Ca2PtIrO6 (C2/m) by r²SCAN -> elastic constant C44 52.9 GPa, elastic constant C55 70.1 GPa, elastic constant C66 52.0 GPa, elastic constant C15 -1.7 GPa, elastic constant C25 -3.1 GPa, elastic constant C35 -5.9 GPa
CaLaFeMoO6 (Pc) by r²SCAN+U -> energy above the convex hull 17 meV per atom, density 5.82 g cm⁻³
rhombohedral SrCu2Al (R3m, rhombohedral) by r²SCAN -> mean Bader basin volume V_Bader of Sr 22.4 Å3, mean Bader basin volume V_Bader of Cu 22.8 Å3, mean Bader basin volume V_Bader of Al 18.3 Å3
tetragonal La2ScSi2 (P4/mbm, tetragonal) by r²SCAN -> interband ε2 averaged over 800–2500 nm 24
tetragonal BaRh2GaP (I4mm, tetragonal) by HSE06 -> calculated bandgap energy 0.00 eV
Ru2WAl (Fm-3m) by r²SCAN -> E_form -0.36 eV/atom
cubic Ca3Pd4Al4 (I-43m, cubic) by r²SCAN -> electric field gradient Vzz at Ca -2.92 ×10²¹ V/m², EFG asymmetry parameter η at the Ca site 0.00, absolute value of the nuclear quadrupole coupling constant of calcium 2.88 MHz, highest Ca NQR frequency 0.618 MHz, electric field gradient Vzz at Pd -6.09 ×10²¹ V/m², EFG asymmetry parameter η at the Pd site 0.00
monoclinic Tl2BeBr4 (P2_1/m, monoclinic) by r²SCAN+rVV10 -> energy above the convex hull 0.0 meV per atom, cohesive energy 3.15 eV/atom, density 5.89 g cm⁻³, formation energy per atom including spin-orbit coupling -1.017 eV/atom
monoclinic CaPd3F9 (Cc, monoclinic) by r²SCAN -> calculated smallest valence-to-conduction band separation at the same k-point 0.90 eV
tetragonal Na3CuBr4 (I-42m, tetragonal) by r²SCAN+rVV10 -> shortest Cu–Br distance 2.46 angstrom, shortest Na–Br distance 2.79 angstrom
monoclinic FeAl2Cl8 (C2/m, monoclinic) by HSE06 -> calculated smallest valence-to-conduction band separation at the same k-point 4.07 eV
hexagonal Ba2SrAg6 (P6/mmm, hexagonal) by r²SCAN -> mean Bader charge on barium atoms 1.27 e, mean Bader charge on strontium atoms 1.41 e, mean Bader charge on silver atoms -0.66 e
rhombohedral TlScS2 (R-3m, rhombohedral) by r²SCAN -> volume per atom 23.3 Å^3/atom
monoclinic Sr2MgCu6Zn (C2/m, monoclinic) by r²SCAN -> bare intraband plasma frequency ħω_p 4.11 eV, minimum principal-axis bare plasma energy ħω_p,min 3.56 eV, lowest plasmon excitation energy 9.24 eV, plasmonic quality factor −ε1/ε2 at 633 nm 1.1, solar absorptance αs (opaque) 30 %, VLT (10 nm film) 38 %
Li8NpS6 (R-3) by HSE06 -> calculated smallest valence-to-conduction band separation at the same k-point 3.03 eV
monoclinic GeTa2O6 (Cc, monoclinic) by HSE06 -> calculated bandgap energy 3.33 eV